| crystal | space group | method | density of states within about 0.2 eV of the Fermi level [states/eV per atom] | mean Fermi velocity [10⁵ m/s] | Drude plasma energy (mean over directions) [eV] | Drude plasma energy (in the basal plane) [eV] | Drude plasma energy (along c) [eV] | resistivity times mean free path, ρλ (mean over directions) [10⁻¹⁶ Ω m²] |
|---|---|---|---|---|---|---|---|---|
| VAu | P4/mmm, no. 123 | optB86b-vdW | 1.294 | 3.431 | 5.772 | 6.155 | 4.917 | 6.167 |